intermetallic Ca₃MgCu₂ (No. 123), (100) in-plane biaxial strain of -1% | PBEsol | lowest optical phonon frequency at Γ (imaginary shown as negative): 72.46 1/cm
Sn₃Ge₅ (tin germanide) (No. 8), +3% biaxial strain parallel to (001), zero out-of-plane strain | r2SCAN | avg. NN distance rNN: 2.583 Å | smallest first-neighbour distance of germanium: 2.528 Å | longest Ge–X distance (X = first-shell neighbor): 2.783 Å
CaAg2Te2 (P-3m1) | LDA | lowest optical phonon frequency at Γ (imaginary shown as negative): 46.47 1/cm
intermetallic Ta₂Cu (No. 139), lattice parameters set to Ta₂Pt values | r2SCAN (remark: without LO-TO splitting) | ω_max(Γ): 180 1/cm
AgNa₂YCl₆ (silver sodium yttrium chloride) (No. 146) | PBEsol | second-order elastic constant C33: 37.39 GPa | second-order elastic constant C44: 7.27 GPa | Poisson's ratio (Voigt–Reuss–Hill average): 0.382 | polycrystalline longitudinal sound velocity: 3.568 km s⁻¹ | vt (polycrystal): 1.562 km s⁻¹ | Debye temperature from elastic constants: 179.6 K
SrCa3S4 (Cmmm) | PET-MAD-S 1.6 (machine-learned potential) | volume per atom: 24.3 Å³ per atom
InFeF₆ (indium iron fluoride) (No. 2) | SevenNet-l3i5 (machine-learned potential) | Voigt–Reuss–Hill shear modulus: 22.14 GPa | Hill Young's modulus EH: 45.01 GPa | Poisson's ratio (Voigt–Reuss–Hill average): 0.016 | polycrystalline longitudinal sound velocity: 3.405 km s⁻¹ | vt (polycrystal): 2.387 km s⁻¹ | Debye temperature from elastic constants: 311.4 K
RbGaSbH (No. 156) | SevenNet-0+D3(BJ) (machine-learned potential) (remark: without LO-TO splitting) | ω_max(Γ): 1612 1/cm
ScAl₃N₄ (scandium aluminum nitride) (No. 38), at 4 GPa | HSE06+BSE | ground-state direct-exciton binding energy: 0.309 eV | refractive index at λ = 589 nm from the Bethe–Salpeter equation: 2.364
Ba₂Al₄Si₃Sn (No. 115) | HISS+SOC | calculated electronic band gap: 0.00 eV
Zn₃S₂Te (No. 44) | PBEsol | average electron effective mass: 0.13 mₑ
K2LaRuO6 (Fm-3m) | r2SCAN | heat of formation: -1.92 eV per atom
Ca₄AsSbO (No. 107) | LDA | hole conductivity effective mass (directional harmonic mean): 0.286 mₑ | Voigt–Reuss–Hill shear modulus: 39.64 GPa | Hill Young's modulus EH: 97.16 GPa | second-order elastic constant C11: 128.9 GPa | second-order elastic constant C12: 30.83 GPa
Sc₄In₂AsTe (No. 65) | HISS | average DOS within approximately ±0.2 eV of the Fermi level: 0.529 states/eV per atom
intermetallic MoCu₃ (No. 59), lattice parameters set to MoNi₃ values | SevenNet-0 (machine-learned potential) (remark: without LO-TO splitting) | ω_max(Γ): 293 1/cm
MgGa3 (Pm-3m) | HISS+SOC | calculated electronic band gap: 0.00 eV